DFT results

dissociative ionization of gaseous AlH(NCO) by electron impact to give AlH + NCO⁺ + 2 e⁻ was studied in r2SCAN-D4//ωB97X-D3(BJ) (remark: not checked against measurements), where its 0 K thermochemical limit for the reaction equals 15.79 eV. the gas-phase ion-pair formation e⁻ + InH(NMe2)2 → In(NMe2)2⁺ + H⁻ + e⁻ was studied in r2SCAN-D4//ωB97X-D3(BJ) (remark: not checked against measurements; a ground state's spin is unsure), where its 0 K thermochemical limit for the reaction equals 8.58 eV. electron-impact ion-pair formation from gas-phase IrO(OH) giving Ir(OH)⁺ and O⁻ was studied in ωB97M-V//ωB97X-D3(BJ) (remark: not checked against measurements; unsure, as CCSD(T) disagrees), where its 0 K thermochemical limit for the reaction equals 12.79 eV. Within PBE0-D3(BJ)//ωB97X-D3(BJ), the gas-phase dissociative electron attachment e⁻ + SF4Cl → SF4⁻ + Cl (remark: not checked against measurements) is found to have a 0 K thermochemical limit for the reaction of -1.25 eV. dissociative ionization of gaseous Hf(NH2)3 to Hf(NH2)2⁺ + NH2 + 2e⁻ by electron impact was studied in CCSD(T)//ωB97X-D3(BJ) (remark: not checked against measurements), where its 0 K thermochemical limit for the reaction equals 10.66 eV. Within B2GP-PLYP-D3(BJ)//ωB97X-D3(BJ), the gas-phase dissociative ionization e⁻ + PhPO3H2 → Ph⁺ + PO(OH)2 + 2 e⁻ (parent molecule: phenylphosphonic acid) (remark: not checked against measurements) is found to have a 0 K thermochemical limit for the reaction of 12.53 eV. the gas-phase ion-pair formation e⁻ + MoMe(CO) → MoMe⁻ + CO⁺ + e⁻ was studied in B2GP-PLYP-D3(BJ)//ωB97X-D3(BJ) (remark: not checked against measurements; spin-contaminated), where its 0 K thermochemical limit for the reaction equals 14.56 eV. the gas-phase dissociative ionization e⁻ + InEt(hmds) → InEt + hmds⁺ (rearranged) + 2 e⁻ (hmds: bis(trimethylsilyl)amido) was studied in PBE0-D3(BJ)//ωB97X-D3(BJ) (remark: not checked against measurements), where its 0 K thermochemical limit for the reaction equals 7.69 eV. Within ωB97M-V//ωB97X-D3(BJ), electron-impact ion-pair formation from gas-phase SiF3(NCO) giving SiF2(NCO)⁺ and F⁻ (remark: not checked against measurements) is found to have a 0 K thermochemical limit for the reaction of 11.83 eV. the gas-phase DEA channel NbO(NH2)2 + e⁻ → NbO(NH2) + NH2⁻ was studied in CCSD(T)//ωB97X-D3(BJ) (remark: not checked against measurements; some of this molecule's thresholds have a large triples correction), where its 0 K thermochemical limit for the reaction equals 3.89 eV. Within B2GP-PLYP-D3(BJ)//ωB97X-D3(BJ), the gas-phase dissociative ionization e⁻ + MoBr(CO) → MoBr⁺ + CO + 2 e⁻ (remark: not checked against measurements) is found to have a 0 K thermochemical limit for the reaction of 9.43 eV. the gas-phase dissociative electron attachment e⁻ + W(NtBu)(NMe2) → W(NtBu)⁻ + NMe2 was studied in ωB97M-V//ωB97X-D3(BJ) (remark: not checked against measurements; a ground state's spin is unsure), where its 0 K thermochemical limit for the reaction equals 2.77 eV. Within B2GP-PLYP-D3(BJ)//ωB97X-D3(BJ), the gas-phase dissociative ionization e⁻ + IrCp(C4H6) → Ir(C4H6)⁺ + Cp + 2 e⁻ (ligand: butadiene) (remark: not checked against measurements) is found to have a 0 K thermochemical limit for the reaction of 11.91 eV. the gas-phase dissociative electron attachment e⁻ + GeMe2F2 → GeMeF2 + CH3⁻ was studied in CCSD(T)//ωB97X-D3(BJ) (remark: not checked against measurements), where its 0 K thermochemical limit for the reaction equals 3.53 eV. Within ωB97M-V//ωB97X-D3(BJ), the gas-phase dissociative ionization e⁻ + AlH3(PMe3) → AlH2(PMe3) + H⁺ + 2 e⁻ (remark: not checked against measurements) is found to have a 0 K thermochemical limit for the reaction of 17.14 eV. the gas-phase dissociative ionization e⁻ + GaMe2(NSi2H6) → GaMe(NSi2H6)⁺ + CH3 + 2 e⁻ was studied in r2SCAN-D4//ωB97X-D3(BJ) (remark: not checked against measurements), where its 0 K thermochemical limit for the reaction equals 9.33 eV. Within B2GP-PLYP-D3(BJ)//ωB97X-D3(BJ), the gas-phase dissociative ionization e⁻ + SiHMe3 → SiMe3⁺ + H + 2 e⁻ (remark: not checked against measurements) is found to have a 0 K thermochemical limit for the reaction of 10.08 eV. the reaction WO2(NH2)(g) + e⁻ → WO2⁺(g) + NH2⁻(g) + e⁻ was studied in CCSD(T)//ωB97X-D3(BJ) (remark: not checked against measurements), where its 0 K thermochemical limit for the reaction equals 12.51 eV. the gas-phase ion-pair formation e⁻ + PF2Br → PF2⁺ + Br⁻ + e⁻ was studied in B2GP-PLYP-D3(BJ)//ωB97X-D3(BJ) (remark: not checked against measurements), where its 0 K thermochemical limit for the reaction equals 8.53 eV. the gas-phase dissociative ionization e⁻ + GaH3(SMe2) → GaH3⁺ (as loosely held pieces) + Me2S + 2 e⁻ was studied in r2SCAN-D4//ωB97X-D3(BJ) (remark: not checked against measurements), where its 0 K thermochemical limit for the reaction equals 10.99 eV. Within B2GP-PLYP-D3(BJ)//ωB97X-D3(BJ), the gas-phase dissociative electron attachment e⁻ + BeMe2 → BeMe + CH3⁻ (remark: not checked against measurements) is found to have a 0 K thermochemical limit for the reaction of 3.93 eV. Within PBE0-D3(BJ)//ωB97X-D3(BJ), the gas-phase ion-pair formation e⁻ + SnMe(NMe2)2 → SnMe(NMe2)⁺ + NMe2⁻ + e⁻ (remark: not checked against measurements) is found to have a 0 K thermochemical limit for the reaction of 7.97 eV. the dissociative attachment process e + SiF2I2 → F⁻ + SiFI2 in the gas phase was studied in PBE0-D3(BJ)//ωB97X-D3(BJ) (remark: not checked against measurements), where its 0 K thermochemical limit for the reaction equals 2.95 eV. Within ωB97M-V//ωB97X-D3(BJ), the gas-phase ion-pair formation e⁻ + RuCp(allyl)(CO) → Ru(allyl)(CO)⁺ + Cp⁻ + e⁻ (remark: not checked against measurements) is found to have a 0 K thermochemical limit for the reaction of 9.47 eV. electron-impact ion-pair formation from gas-phase CrO(OH) giving Cr(OH)⁺ and O⁻ was studied in ωB97M-V//ωB97X-D3(BJ) (remark: not checked against measurements; unsure, as CCSD(T) disagrees), where its 0 K thermochemical limit for the reaction equals 11.11 eV. the gas-phase dissociative electron attachment e⁻ + AlCl2(OSiH3) → AlCl2⁻ + SiH3O was studied in CCSD(T)//ωB97X-D3(BJ) (remark: not checked against measurements), where its 0 K thermochemical limit for the reaction equals 3.47 eV. Within CCSD(T)//ωB97X-D3(BJ), the gas-phase DEA channel B(OH)2 + e⁻ → B(OH) + OH⁻ (remark: not checked against measurements) is found to have a 0 K thermochemical limit for the reaction of 2.31 eV. Within PBE0-D3(BJ)//ωB97X-D3(BJ), the gas-phase dissociative electron attachment e⁻ + Pt(MeCp)Me3 → PtMe3⁻ + MeCp (remark: not checked against measurements) is found to have a 0 K thermochemical limit for the reaction of 1.29 eV. Within PBE0-D3(BJ)//ωB97X-D3(BJ), the gas-phase dissociative ionization e⁻ + SiH2Et2 → SiHEt2⁺ + H + 2 e⁻ (remark: not checked against measurements) is found to have a 0 K thermochemical limit for the reaction of 10.28 eV. the reaction PbBr3(g) + e⁻ → PbBr2⁻(g) + Br(g) was studied in PBE0-D3(BJ)//ωB97X-D3(BJ) (remark: not checked against measurements), where its 0 K thermochemical limit for the reaction equals -0.88 eV. the gas-phase dissociative ionization e⁻ + GaMe2(NEtMe) → GaMe2⁺ + NEtMe + 2 e⁻ was studied in r2SCAN-D4//ωB97X-D3(BJ) (remark: not checked against measurements), where its 0 K thermochemical limit for the reaction equals 9.15 eV. Within PBE0-D3(BJ)//ωB97X-D3(BJ), the gas-phase dissociative ionization e⁻ + W(CO)5(NH3) → W(CO)4(NH3) + CO⁺ + 2 e⁻ (remark: not checked against measurements) is found to have a 0 K thermochemical limit for the reaction of 15.89 eV.